Computed values

compound & system & method & remark & result \\
\hline
CH2CH2I adsorbed on the Ir(111) surface precovered with 2.9 × 10^14 PF3/cm² & 1.03 nm² cell & RPBE//rev-vdW-DF2 & the same calculation in rev-vdW-DF2 missed its lab check on clean surfaces & E_form (ref. CH4(g), HI(g), H2(g)) 2.28 eV; E_ads − E_ads(clean surface), positive if weaker 0.49 eV \\
HCO on Rh(111) in the presence of preadsorbed acac (1.9 ligands/nm²) & 1.57 nm² cell, acac: acetylacetonate & RPBE//rev-vdW-DF2 & the same calculation in rev-vdW-DF2 missed its lab check on clean surfaces & E_form (ref. CH4(g), H2O(g), H2(g)) 2.14 eV \\
O-vacancy defect near the interface between HfSiO4 and Si(001) & 0.7 Å into the amorphous HfSiO4 from interface 2, the lower (001) face of Si against HfSiO4, at a site bonded to 2 Hf + 1 Si, Fermi level at the VBM of Si, against O2 molecules & r²SCAN & one site in one model; not checked against measurements & formation energy (q = +1) 5.73 eV; formation energy (q = 0) 5.34 eV \\
Si vacancy defect near the (001) Si/Si4O5N2 interface & 0.6 Å into the Si from interface 2, at a site bonded to 2 O + 2 Si, Fermi level at the VBM of Si, against Si & HISS & one site in one model; includes a wider rearrangement of the stack; its rebonding leaves an atom further out short of a bond; not checked against measurements & formation energy (q = +2) 3.68 eV \\